MgZn7Se8 (F-43m), Ir on Mg's site, an ordered alloy by r²SCAN => d_min(Ir–Se), q = +2 2.39 Å, Ir displacement from the ideal lattice site, charge state +2 0.05 Å, d_min(Ir–Se), q = 0 2.47 Å, Ir displacement from the ideal lattice site, charge state 0 0.01 Å, d_min(Ir–Se), q = -1 2.43 Å, Ir displacement from the ideal lattice site, charge state -1 0.30 Å
sphalerite zinc selenide, Ir-on-Zn substitution by r²SCAN (remark: this charge state isn't settled) => d_min(Ir–Se), q = +1 2.43 Å, Ir displacement from the ideal lattice site, charge state +1 0.02 Å